{"formula": "KNiSe2", "sg": "R-3m, no. 166", "xc": "r2SCAN", "least plasma energy over polarisations [eV]": 0.06, "share of sunlight that a flat surface absorbs [%]": 63, "transmittance of daylight through a film 200 nm thick [%]": 0.0}
{"formula": "Hg2SO4", "sg": "Pmma, no. 51", "xc": "evGW0", "calculated band gap [eV]": 3.70}
{"formula": "AlCrO3", "sg": "R-3", "xc": "HSE06", "calculated least direct gap [eV]": 5.39}
{"formula": "NaReO3", "sg": "Pm-3m, no. 221", "xc": "PBEsol", "energy of formation [eV per atom]": -1.77}
{"formula": "PbI2", "sg": "Pmmn, no. 59", "experiment": "PbI2 (P-3m1): band gap = 2.3 eV", "xc": "HSE06", "calculated least direct gap [eV]": 2.70}
{"formula": "Na2ZnI4", "sg": "I-42m, no. 121", "xc": "r2SCAN+rVV10", "net moment [μB per atom]": 0.00}
{"formula": "TiZnAl", "sg": "Cmmm", "xc": "r2SCAN", "net moment [μB per atom]": 0.00}
{"formula": "K2Li2Be3F10", "sg": "P21212", "xc": "r2SCAN, of the electrons alone, at long wavelengths", "birefringence": 0.016, "refractive index": 1.293}